According to r2SCAN+SOC, Al₂Mg₂Te₂S₃ (P-3m1, No. 164) has a valence spin splitting of 0.00 meV, a valence spin splitting coefficient α of 0.00 eV Å, a conduction spin splitting of 0.00 meV and a conduction spin splitting coefficient α of 0.00 eV Å.
At the r2SCAN+U level, CoSrF₄ (Ama2, No. 40) shows a quadrupole coupling size (Co) of 103 MHz and a highest NQR line (Co) of 22.1 MHz.
At the r²SCAN level, Co₂EuP₂ (I4/mmm, No. 139) shows a plasma frequency of 3.93 eV, a rms Fermi velocity of 3.83 ×10⁵ m/s, a resistivity times mean free path of 13.2 ×10⁻¹⁶ Ω m², a lowest plasma frequency of 3.54 eV, a highest plasma frequency of 4.10 eV and a resistivity times mean free path along best axis of 11.8 ×10⁻¹⁶ Ω m².
According to r²SCAN, Zr4PdCu3 (Pmm2) has an electrons per atom (filled shells, Zr 4d) of 3.1, a band centre from the Fermi level (filled shells, Zr 4d) of -1.94 eV, an electrons per atom (filled shells, Pd 4d) of 9.1, a band centre from the Fermi level (filled shells, Pd 4d) of -4.13 eV, an electrons per atom (filled shells, Cu 3d) of 9.6 and a band centre from the Fermi level (filled shells, Cu 3d) of -3.58 eV.